Crystal, Symmetry, System, Theory, Remark, E_form [eV]
Fe3Sn4, C2/m, "neutral Sn vacancy (site 1 of 2), 28-atom cell, Fe-rich", DFT (PBEsol), -, 2.4
CuTlSe, P4/nmm, "neutral fluorine interstitial, 24-atom simulation cell, with respect to the elemental phases", PET-MAD-S 1.6 (machine-learned potential), doubtful: it includes the strain energy of another functional's geometry, -3.1
Al₂GaInP₄, I-42m, "neutral phosphorus vacancy, 40-atom simulation cell, with respect to the elemental phases", DFT-LDA, doubtful: it includes the strain energy of another functional's geometry, 3.8
V2Mo2Al3, R-3m, "neutral V vacancy, 28-atom cell, from the pure elements", vdW-DF-C09, doubtful: it includes the strain energy of another functional's geometry, 2.1